Crystal; Space group; Method; Hole conductivity effective mass (directional harmonic mean) [m₀]
tetragonal CsKCd2Cl4Br2; No. 139; r2SCAN+D4; 0.550
Cu2InAlTe4; I-42m; TASK; 0.271
rhombohedral Cd3Be2S4Se; No. 160; DFT (r2SCAN); 0.433
hexagonal NaCuS; No. 194; vdW-DF-cx; 0.249